Calculated properties

| formula | space group | theory | remark | result |
|---|---|---|---|---|
| TiRhTe4 | #12 | r2SCAN+rVV10 | - | E_f -0.58 eV per atom |
| Pt2Mg5Ca | #71 | DFT (r2SCAN) | - | CIE 1976 lightness 86; a* (CIELAB colour) 2; yellowness (b*) 3; CIE 1976 a,b chroma 4 |
| AuAg2La2 | #38 | DFT (r2SCAN) | - | orbital-resolved DOS at E_F for La 5d (eV⁻¹ per La atom) 1.10; orbital-resolved DOS at E_F for La 4f (eV⁻¹ per La atom) 0.13; orbital-resolved DOS at E_F for Ag 4d (eV⁻¹ per Ag atom) 0.047; orbital-resolved DOS at E_F for Au 5d (eV⁻¹ per Au atom) 0.045 |
| RbCsB2Cl8 | #147 | r2SCAN+rVV10 | - | centre of gravity of the occupied Cl 3p states with respect to the top of the valence band -1.47 eV |
| Al3AgY | #107 | DFT (r2SCAN) | - | shear modulus 46.6 GPa; E-modulus 119 GPa; Poisson ratio (ν) 0.28; ρ_calc 4.71 g/cm³; bulk modulus of elasticity 88.7 GPa; A_U 0.30 |
| DyNiIn2 | Cmcm | DFT (r2SCAN) | - | stiffness coefficient c44 56.8 GPa; stiffness coefficient c55 83.3 GPa; stiffness coefficient c66 37.8 GPa |
| Sc6Rh5Zn | Immm | DFT (r2SCAN) | - | spectral position of the reflectivity minimum 480 nm; dip reflectance 30 % |
| Ga3Zn2Ag | #70 | DFT (r2SCAN) | - | occupation n_4p per Ga atom 2.5; band center ε_4p − E_F of occupied Ga states -3.94 eV |
| monoclinic TlGaS2 | C2/c | r2SCAN+rVV10 | - | electron effective mass for density of states calculations 0.96 m₀; effective density of states at the conduction band edge at room temperature 2.4e+19 cm^-3; energy separation to the next conduction band 0.17 eV; hole mass 0.39 m₀; DOS effective mass m*_DOS (holes) 0.47 m₀; hole effective density of states (Nv) at room temperature 8e+18 cm^-3 |
| Cm(H2PO2)3·H2O | #2 | r2SCAN+rVV10 | - | E_f -1.49 eV per atom |
| Al2Ag4TiSc | #123 | DFT (r2SCAN) | metallic, and in good metals electrons carry most of the heat | electronic part of the thermal conductivity at room temperature derived from the electrical resistivity via the W–F law 37 W/m·K; ratio of bulk modulus to shear modulus 3.30; longitudinal acoustic velocity 4.79 km/s; shear sound velocity 2.22 km/s; average sound velocity 2.51 km/s; Debye temperature θ_D 290 K; minimum lattice thermal conductivity 0.78 W/m·K |
| ErRbGeBr6 | #149 | r2SCAN+rVV10 | 4f levels left out | theoretical electronic band gap 3.80 eV |
| Sr2CaP4 | Fdd2 | r2SCAN+rVV10 | - | energy offset between the first and second valence bands 0.12 eV |
| CrAlBi2O6 | #146 | r2SCAN+U | - | occupation n_6s per Bi atom 1.8; centre of gravity of the occupied Bi 6s states with respect to the top of the valence band -8.75 eV; occupation n_6p per Bi atom 1.3; centre of gravity of the occupied Bi 6p states with respect to the top of the valence band -4.20 eV; occupation n_3p per Al atom 0.6; centre of gravity of the occupied Al 3p states with respect to the top of the valence band -4.96 eV |
| Pt5Y4Ca | #123 | DFT (r2SCAN) | - | stiffness coefficient c11 160 GPa; stiffness coefficient c12 79.2 GPa; stiffness coefficient c13 75.2 GPa; stiffness coefficient c33 158 GPa; stiffness coefficient c44 37.2 GPa; stiffness coefficient c66 40.8 GPa |
| Zn7Zr2 | #166 | DFT (r2SCAN) | - | atomic volume 15.7 A^3/atom |